PET-OMAD-S (machine-learned potential) run on ordered Ga0.75Al0.25As in Pmm2, #25, ε_[100] = +1%, uniaxial finished: volume per atom = 22.9 Å^3/atom
PBE+U run on Cr2 K2 Nb4 O13 in C2/m, #12 finished: largest local spin magnetic moment μ_spin = 3.700 μB